Computed values

According to PBE, WPb2 [P6422] has an elastic tensor component C33 of 181.2 GPa, an elastic tensor component C44 of 32.17 GPa, a Hill-averaged Poisson ratio of 0.351, a polycrystalline longitudinal elastic wave velocity vl of 3.025 km/s, a transverse wave speed cT in a polycrystalline solid of 1.448 km/s and a θD from elastic constants of 171.1 K.

According to PBE, rhombohedral Mo₃IrO₈ [R3̄] (-2.4% biaxial strain parallel to (0001)) has a magnetization M of 0.37 μB per atom.

At the PBEsol level, cubic MoOS [F4̄3m] shows an atomic volume of 13.6 A^3/atom.

At the r2SCAN level, Hf2Ta [P-3m1] (remark: doubtful: it includes the strain energy of another functional's geometry) shows a formation energy from the elements of 0.19 eV atom⁻¹.

According to LDA, cubic KAlO₂ has a calculated Eg^dir of 2.781 eV.

According to r2SCAN, tetragonal HgBa₂Ca₂Zn₃O₈ [P4/mmm] (-0.8% uniaxial strain parallel to [100]) has a N(E) within ~0.4 eV of EF of 0.122 states/eV per atom.

According to PBEsol, rhombohedral FeMnSSe [R3m] (under biaxial strain of +2.4% in the (101̄0) plane, other dimensions fixed) has a magnetization M of 1.26 μB per atom.

According to PBEsol, monoclinic HfMn₃Fe₃SiGe₅ [P2] has a N(E) within ~0.4 eV of EF of 0.686 states/eV per atom, a spin polarisation of the electronic states near the Fermi level of -24.91 % and a maximum site-projected spin moment of 1.783 μB.

According to PBE+D3(BJ), orthorhombic SiS₂ has a total (electronic + ionic) dielectric constant of 5.5.

At the HSE06@PBE level, α-CsPbI₃ (at 1 GPa) shows a calculated Eg^dir of 1.641 eV.

According to PBEsol, PdB [Pnma] has an atomic volume of 10.2 A^3/atom.

According to PBE+U, Cu2FeF5 [C2/c] has a maximum site-projected spin moment of 3.790 μB.